{"formula": "chalcopyrite SnCdP2", "experiment": "thermal conductivity = 14 W/(m K) (chalcopyrite, 300 K)", "xc": "Boltzmann equation in r²SCAN", "Wigner coherence term as a fraction of the total lattice thermal conductivity at 300 K (r2SCAN, Boltzmann transport) [%]": 1.00, "κ_L anisotropy (max/min) at 300 K from the r²SCAN phonon BTE": 1.04, "κ_lat along the lowest-conductivity axis (T = 300 K, BTE, r²SCAN) [W/m·K]": 17.00, "r2SCAN Boltzmann-equation mean phonon linewidth relative to frequency at 300 K [%]": 0.50, "average κ_L at 300 K (BTE, r2SCAN) [W/m·K]": 17.21, "average lattice thermal conductivity at 300 K for a grain size of 20 nm (r2SCAN) [W/m·K]": 2.51}
{"formula": "orthorhombic Pt3SrO6", "sg": "Cmmm", "xc": "r2SCAN meta-GGA", "modulus of rigidity [GPa]": 65, "Young's modulus E [GPa]": 176}
{"formula": "cubic V2Sm2O7", "sg": "Fd-3m", "xc": "r²SCAN+U", "modulus of rigidity [GPa]": 88, "Young's modulus E [GPa]": 231}
{"formula": "SrZnGa", "sg": "Imm2", "xc": "r2SCAN meta-GGA", "formation enthalpy [eV per atom]": -0.43}
{"formula": "Y2Rh3In", "sg": "R-3m", "xc": "r2SCAN meta-GGA", "transport spin polarisation P_t (negative for minority spin) [%]": 0.00, "ħω_p (minimum over directions) [eV]": 3.22, "maximum plasma frequency over all directions [eV]": 4.72, "ρλ figure of merit [10⁻¹⁶ Ω m²]": 15.9, "best-axis ρλ product [10⁻¹⁶ Ω m²]": 11.1, "highest ρλ among the transport axes [10⁻¹⁶ Ω m²]": 20.3}
{"formula": "orthorhombic SnZrO4", "sg": "Cmmm", "xc": "r²SCANh", "calculated band gap [eV]": 3.79}
{"formula": "CdGaPS", "sg": "R3m", "xc": "r2SCAN meta-GGA", "K_0 [GPa]": 72}
{"formula": "rhombohedral InZnAsSe", "sg": "R3m", "xc": "r²SCAN+rVV10", "lattice thermal conductivity κ_a at 300 K from r2SCAN BTE calculations [W/m·K]": 9.79, "b-axis lattice thermal conductivity at 300 K from the Boltzmann transport equation with r2SCAN [W/m·K]": 9.79, "c-axis lattice thermal conductivity at 300 K from the Boltzmann transport equation with r2SCAN [W/m·K]": 10.59, "Λ_50 at 300 K (phonon BTE, r2SCAN) [nm]": 105.8, "mean κ_lat at 300 K with no phonon–isotope scattering (r2SCAN phonon BTE) [W/m·K]": 10.19, "fractional four-phonon contribution to the inverse lifetime of heat-carrying phonons at 300 K from Boltzmann transport theory at the r2SCAN level [%]": 16.5}